DFT results

r²SCAN+rVV10 run on wurtzite-type AlN with beryllium substituted on 16.7% and tin on 16.7% of the cation sites, cell relaxed to zero stress, single Al32Be8Sn8N48 SQS, all units switched together via the layered hexagonal phase finished: average relative displacement of anions and cations on polarization reversal = 1.198 Å, path-averaged Z* per anion = -2.96 e